Computed values

Formula & Space group & Case & Theory & Remark & Result \\
\hline
As2O3 (arsenic trioxide) & C2 & point defect Sn_As, 1 in 12 & r²SCAN+D3(BJ) & - & total magnetic moment per cell 1 Bohr magnetons; maximum site-projected spin moment 0.124 Bohr magnetons \\
Na2MnSnSe4 & I-4 & Cr substituting for Mn, 1 in 4 & SOGGA & doubtful: it relaxed to a cell whose proportions differ from the given one's by over 8% & computed largest energy gap near the Fermi level 0.529 eV; computed electronic gap between occupied and empty levels 0.529 eV \\
Mg2Zr4In9Pb & Cm & middle pair & hybrid DFT (HSE06) & doubtful: it includes the strain energy of another functional's geometry & defect pairing energy (negative when pairing is favourable) -0.090 eV \\
SnHgAg2OTe3 & Cm & - & DFT-PBEsol & - & density of electronic states g(E) within roughly 0.4 eV on either side of the Fermi level 0.193 states/eV per atom \\
Mo4C3 & R3m & (11-20) face, 4.5 Å film & DFT (r2SCAN) & - & work function Φ 4.17 eV \\
Mn2Sn3O8 & C2/m & - & MACE-MPA-0 (machine-learned potential) & - & VRH shear modulus G 37.23 GPa; Young's modulus E in the Hill approximation 100.7 GPa; ν (Hill average) 0.352; polycrystalline P-wave velocity 5.382 km s⁻¹; transverse sound velocity vt of the polycrystalline aggregate 2.572 km s⁻¹; θD^el 361.9 K \\
CdBa2PoO6 & Fm-3m & point defect F_O, 1 in 24 & DFT (LDA) & doubtful: it includes the strain energy of another functional's geometry & ΔE_sub -1.79 eV \\
HfZr2TaSe8 & P2/m & Sb substituting for Se (site 3 of 4), 1 in 16 & PET-OMAD-S (machine-learned potential) & doubtful: it includes the strain energy of another functional's geometry & ΔE_sub 1.74 eV \\